At the HSE06 on r²SCAN geometries level, an In atom (bonded to 4 O; to 5 O without the defect; 2.38 Å from the defect) at an O vacancy (charge 0; the missing O was bonded to 3 In and 1 Zn; nearest metals In at 2.0 Å, In at 2.4 Å, Zn at 2.6 Å, In at 2.8 Å and Zn at 3.4 Å) in amorphous ternary oxide containing indium and zinc in a mole ratio of 1 to 1 (remark: such values missed their lab check, which had only other elements; a learned potential made the glass) shows a ¹¹⁵In quadrupolar coupling constant C_Q of 170 MHz.

At the r²SCAN+rVV10//PBE0-D3(BJ) level, the gas-phase reaction Zr(N(CH3)2)4 → Zr(N(CH3)2)3 + N(CH3)2 (remark: not checked against measurements) shows a reaction enthalpy Δ_rH at T = 298 K of 339.4 kJ mol⁻¹.

According to RPBE on rescaled r²SCAN geometries, MoSi2 [I4/mmm] (remark: not checked against measurements) has a bulk Sharvin conductance per unit area in the [11̄0] direction at room temperature of 0.116 ×10¹⁵ S/m².

At the rev-vdW-DF2//r²SCAN+rVV10 level, the removal of one surface atom as SiF2(g) on Si(100)-(2×1) passivated with one H per dimer atom (two per dimer) at an adsorbed HF coverage of 1.7 per nm² (1.18 nm² cell) (remark: not checked against measurements; a rebuilt layer, which a real surface needn't reach; an upper bound) shows a removal energy of the most easily removed site found, with surface species providing any ligands of 2.96 eV.

According to r2SCAN meta-GGA, a (314̄2) twin boundary in hcp hafnium (remark: not checked against measurements) has a bulk cleavage energy on the grain boundary planes of 4.12 J m-2.

According to DD-RSH-CAM, the Agᵢ defect in β-Ga₂O₃ [C2/m] (remark: a lower state may be missing; this method missed its lab check on levels) has a ZPL of the conduction-band-to-defect transition (initial charge state +2) of 3.84 eV, a d_FC (electron capture, initial charge state +2) of 1.03 eV, a mean phonon energy E_ph for capture of an electron by the +2 charge state of 69 meV, a classical CC-diagram barrier to nonradiative electron trapping by a defect of charge +2 of 1.92 eV, a luminescence peak if a centre of charge +2 captures an electron radiatively of 2.81 eV and a spectral width of the emission at room temperature (e⁻ capture, initial q = +2) of 0.67 eV.

At the PBEsol (partly with r²SCAN force constants) + T-matrix and Boltzmann transport level, Cl on O's site in α-Al2O3 [R-3c] (charge +1, no free-carrier scattering, averaged over directions) (remark: the same calculation in r2SCAN missed its lab check on dopants that give free carriers; the defect's scattering is probably a little low) shows a critical defect concentration for a 10% drop in κ_L at room temperature of 6.5e+19 per cm³.

At the r2SCAN meta-GGA level, shear displacement of 1/6[112̄] across the (111) slip plane in cubic Pb [Fm3̄m] (beside an intrinsic fault, as in twinning) (remark: not checked against measurements) shows an unstable stacking-fault energy with the perfect crystal as zero, atoms relaxed only normal to the slip plane of 70.2 mJ/m², a fractional slip displacement at the energy maximum, relaxed only along the plane normal of 0.57, a maximum restoring stress, relaxation along the plane normal only of 0.36 GPa and a GSFE at full slip relative to the perfect crystal, out-of-plane relaxation only of 53.8 mJ/m².

According to ωB97M-V//ωB97X-D3(BJ), gaseous GeH3(SMe) (name: (methanethiolato)germane) (remark: the ion is at best metastable) has a proportion of Ge 4p character in the extra electron's orbital in the optimised anion structure of 37 %, a proportion of S 3p character in the extra electron's orbital in the optimised anion structure of 30 %, a proportion of Ge 4s character in the extra electron's orbital in the optimised anion structure of 15 %, a proportion of H 1s character in the extra electron's orbital in the optimised anion structure of 13 % and an RMS radius of the excess-electron orbital in the relaxed anion of 2.3 Å.

At the DFT (PBEsol) level, tetragonal (P42/nmc) ZrO2 with Al on 6.25% of the cation sites, Ge on 3.12% of the cation sites and compensating vacancies on 1.56% of the O sites (stress-free, one quasi-random Zr29Al2GeO63 cell) (remark: not checked against measurements) shows a pseudocubic lattice parameter, shortest axis of 5.062 Å, an intermediate pseudocubic lattice parameter of 5.068 Å and a largest of the three pseudocubic cell lengths of 5.163 Å.

According to RPBE//rev-vdW-DF2, CNH₂* → CNH* + H* on Co(0001) has a forward barrier E_a,fwd, referenced to the adsorbed reactant of 1.35 eV.

According to DFT (PBEsol), diffusion of the Al vacancy along the coincidence interface of Al3Sc(111) with Ta-terminated WC-type TaN(0001) (matched at 1:4 surface cells, rotated by 0°, TaN strained by -1.6% and -1.6%) (remark: the same calculation in r2SCAN missed its lab check; an idealized interface) has an E_segr vs the same defect in bulk Al₃Sc (<0 = bound) of 0.28 eV.

According to optB88-vdW//rev-vdW-DF2, the reaction Ni(CH₂CHCH₂)₂* + O* → Ni(CH₂CHCH₂)(CH₂CHCH)* + OH* on the Ni(111) surface (remark: this method puts whole depositions too far uphill) has a reaction energy for separately adsorbed reactants and products of -0.29 eV.

According to transition-state theory on r²SCAN-D4//PBE0-D3(BJ), the gas-phase reaction ZnMe(StBu) → ZnMe(SH) + Me2C=CH2 (remark: not checked against measurements) has a decadic logarithm of k∞ in s⁻¹ at a temperature of 200 °C of -7.7, a decadic logarithm of k∞ in s⁻¹ at a temperature of 300 °C of -3.8 and a decadic logarithm of k∞ in s⁻¹ at a temperature of 400 °C of -1.1.

At the ωB97M-V/SMD//B3LYP-D4 level, HF-induced splitting of Hf(OH)₃-OHf(OH)₃ (HfO₂ model cluster) at its Hf–O bond under aqueous conditions (3 further explicit waters, etchant at 1 mol/L, a path on which the metal first binds the new group) (remark: this method missed its lab check; the change with temperature is unreliable; the metal has fewer neighbors than in many solids, so may react far more easily than its film; the metal may hold too few waters; ωB97M-V's barriers on metals are below measured ones; forms with a further bridge, which can be much lower, were left out) shows a Δ‡G at 80 °C (greatest increase from the reactants or any preceding local minimum) of 59.6 kJ mol⁻¹ and a log10 of the per-bond transition state theory rate in s⁻¹ at 80 °C in 1 M etchant of 4.0.

At the r²SCAN+rVV10 level, interstitial Cr in wurtzite CdS [P63mc] (remark: a lower state may be missing) shows a number of unpaired spins in charge state +3 of 3, a number of unpaired spins in charge state +2 of 4, a number of unpaired spins in charge state +1 of 5, a local magnetic moment on the Cr atom in charge state +3, within its PAW sphere of 2.89 μB, a local magnetic moment on the Cr atom in charge state +2, within its PAW sphere of 3.44 μB and a local magnetic moment on the Cr atom in charge state +1, within its PAW sphere of 3.78 μB.

According to r2SCAN meta-GGA, a vacancy of O next to interstitial H in InGaZnO4 [P2/m] (Ga and Zn ordered in rows, charge +1, on the O site with 2 Ga at 1.88 to 2.15 Å and 2 Zn at 1.97 Å) (remark: such values missed their lab check) has an O 1s E_B(defective) − E_B(pristine) in the initial-state picture for an atom 2.5 Å from the defect centre of 0.81 eV, an O 1s binding-energy shift from the defect-free crystal in the initial-state approximation (average of 2 atoms 2.7 Å from the defect center) of 0.86 eV, an O 1s E_B(defective) − E_B(pristine) in the initial-state picture for an atom 2.8 Å from the defect centre of 0.36 eV, an O 1s binding-energy shift from the defect-free crystal in the initial-state approximation (average of 2 atoms 2.9 Å from the defect center) of 0.40 eV, an O 1s binding-energy shift from the defect-free crystal in the initial-state approximation (average of 2 atoms 3.2 Å from the defect center) of 0.37 eV and an O 1s binding-energy shift from the defect-free crystal in the initial-state approximation (average of 2 atoms 3.3 Å from the defect center) of 0.38 eV.

According to PBEsol ΔSCF on r²SCAN+rVV10 geometries, a C atom (bonded to H and 2 C, and to Mo of the surface; C-C 1.43 to 1.46 Å, C-surface Mo 2.21 Å; one of 2 alike) of intact adsorbed benzaldehyde on uncovered (110) face of molybdenum (coverage 0.89 per nm²) (remark: its lab check passed, but had no case like this) has a C 1s BE (vs. E_F, one-point calibration to experiment) of 284.10 eV.

According to B2GP-PLYP-D3(BJ)//ωB97X-D3(BJ), the gas-phase dissociative ionization e⁻ + TaCl4(dmp) → TaCl3(dmp)⁺ + Cl + 2 e⁻ (dmp: 3-dimethylaminopropyl) (remark: not checked against measurements) has an E_th (thermochemical, 0 K) of 9.85 eV.

At the CCSD(T)-corrected RPA+rSE//r²SCAN+rVV10 level, Mo(CO)6 adsorbed on amorphous SiO2 with 4.1 Si-CH3 per nm² (coverage 0.69 per nm², intact) (remark: not checked against measurements; one small patch, and a learned potential made the glass) shows an adsorption energy, negative when adsorption is favourable of -0.52 eV.

At the r²SCAN with HSE06 band edges level, W on Y's site in YAl3N4 [Cm] (an ordered alloy) (remark: spin-orbit coupling matters here, and is left out; less sure for a partly filled d or f shell; the host's gap may be too narrow) shows a trap level E_t − E_v (+2/+1) of 2.29 eV, a trap depth E_c − E_t (+2/+1) of 1.42 eV, a trap level E_t − E_v (+1/0) of 2.99 eV and a trap depth E_c − E_t (+1/0) of 0.72 eV.

According to r²SCAN+rVV10 on rescaled rev-vdW-DF2 geometries, one scandium atom incorporated on the nickel sublattice of NiAl at 0.2 Å below the Al/Ni-terminated (110) face (Sc relaxes off the site) (remark: the same calculation in rev-vdW-DF2 missed its lab check on pure metals) has a substitution energy ΔE_sub (Sc source: solid Sc, Ni sink: bulk ferromagnetic Ni) of 0.33 eV and a solute segregation energy (zero at the corresponding site 4.2 Å deep, negative where this site is more stable) of -1.82 eV.

At the r²SCAN+rVV10 level, the reaction MoCp2H2 → C10H11Mo* + H* (by C-H scission; MoCp2H2 = bis(cyclopentadienyl)dihydridomolybdenum) on clean (111) facet of Cu (0.88 nm² cell) (remark: not checked against measurements) shows a reaction energy before product desorption, relative to the separated reactants of -1.73 eV.

According to r²SCAN+rVV10, the etch step (*Ge)(*GeH)2GeF + HF(g) + H2O(g) → (*Ge)(*GeH)GeF2 + *GeH2 + H2O(g) (HF breaking the Ge-Ge chain bond, with H2O as the proton's relay) on H-terminated Ge(110) (one H per surface Ge atom) (1.36 nm² cell) has a Ge-F distance at the transition state (a bond that the reaction forms) of 1.90 Å, a O-H distance at the transition state (a bond that the reaction forms) of 0.99 Å, a Ge-H distance at the transition state (a bond that the reaction forms) of 1.74 Å, a scissile F–H bond length in the transition structure of 1.64 Å, a scissile O–H bond length in the transition structure of 1.53 Å and a TS bond distance of the Ge–Ge bond cleaved in the reaction of 2.74 Å.

According to r²SCAN with HSE06 band edges, W on Hf's site in HfZrO4 [P21] (an ordered alloy) has a zero-phonon line (ZPL) for hole capture at q = +1 of 3.07 eV, a Franck-Condon shift d_FC for capture of a hole by a center of charge +1 of 0.86 eV, an average phonon energy for hole capture in charge state +1 of 74 meV, a lower-bound Huang-Rhys factor for capture of a hole by the defect with charge +1 of 11.6, a classical hole capture barrier from the configuration coordinate diagram (initial charge +1) of 1.43 eV and a 300 K emission peak width (FWHM) for capture of a VBM hole by the +1 charge state of 0.63 eV.

According to harmonic transition-state theory on RPBE//rev-vdW-DF2, the reaction TiI4* + SiI3* → TiI3* + SiI4* on Si-terminated C49-TiSi2(021) (axes a < c < b) (remark: the surface itself rearranges; an adsorbate has partly split; close to its periodic image, so may depend on the cell's size; further bonds break past the saddle) has a lg(k_f/s⁻¹) at 200 °C, site-normalised, unit coverages of 5.3, a lg(k_f/s⁻¹) at 300 °C, site-normalised, unit coverages of 6.7 and a lg(k_f/s⁻¹) at 400 °C, site-normalised, unit coverages of 7.6.

At the transition-state theory on optB88-vdW//r²SCAN+rVV10 level, bis(acetylacetonato)dioxomolybdenum adsorbed on a full inhibitor layer of aniline (bound by aniline → C6H6N* + ½ H2; 2.0 per nm²), less one molecule per cell, on clean (110) facet of W (1.48 nm² cell, gas at 10 Pa) (remark: not checked against measurements; with estimated vibrations) shows a log10 of the equilibrium site occupancy (fraction of sites) by the intact molecule at 250 °C, neglecting reactions of 0.0.

At the ωB97M-V//ωB97X-D3(BJ) level, the gas-phase dissociative electron attachment e⁻ + GaCl2(dmp) → GaCl(dmp)⁻ + Cl (dmp: 3-dimethylaminopropyl) (remark: not checked against measurements) shows an E_th (thermochemical, 0 K) of 3.34 eV.

At the ωB97X-D3(BJ) level, gaseous InO2⁻ (singlet, anion of: indium dioxide) shows a ZPE of 0.117 eV.

According to DFT-LDA, polar orthorhombic (Pca21) Hf₀.₅Zr₀.₅O₂ with Ti on 6.25% of the cation sites ((001) film at 0% biaxial strain, one quasi-random Hf15Zr15Ti2O64 cell, single domain, axis 1 the long one and 3 along the polarization as counted from fluorite) (remark: not checked against measurements) has an elastic stiffness constant C44 of 89 GPa, an elastic stiffness constant C55 of 93 GPa and an elastic stiffness constant C66 of 135 GPa.

At the RPBE on r²SCAN geometries level, shear displacement of 1/3[112̄0] across the (0001) slip plane in hexagonal HfB₂ [P6/mmm] (between atomic planes 1.74 Å apart) (remark: not checked against measurements) shows an unstable stacking fault energy γ_usf with relaxation only normal to the slip plane of 3318 mJ/m².

According to ωB97M-V/C-PCM//B3LYP-D4, H₃PO₄-mediated Si–O bond hydrolysis in Si(OH)₃–OSiF₃ (SiO₂ cluster model) in water (3 further explicit waters, etchant at 1 mol/L, an alternative to the lowest path found, associative path) (remark: this method missed its lab check) has a Δ‡G at 25 °C (greatest increase from the reactants or any preceding local minimum) of 87.5 kJ mol⁻¹.